Computed values

compound  theory  remark  result
Cr on 1L 1T-SnS2 (one adsorbed atom)  r²SCAN+rVV10  may depend on the cell and k-mesh  adatom–S bond length (shortest) at the lowest-barrier diffusion transition state 2.34 Å; vertical distance above the clean surface's outermost atom at the saddle of the minimum-barrier hop 0.99 Å; q_Bader at the saddle point of the easiest hop 0.96 e; adatom local spin magnetic moment, magnitude, by Hirshfeld analysis at the saddle of the minimum-barrier hop 4.18 Bohr magnetons
single Co adatom on monolayer WS2 under 1.5% of biaxial tension  r²SCAN+rVV10  -  d_min(adatom–S) at the lowest-energy adsorption site 2.10 Å; perpendicular height over the clean surface's highest atom, in the most favorable site 0.96 Å; net Bader charge at the lowest-energy adsorption site 0.50 e; unsigned Hirshfeld spin moment of the adatom in its ground-state adsorption site 1.15 Bohr magnetons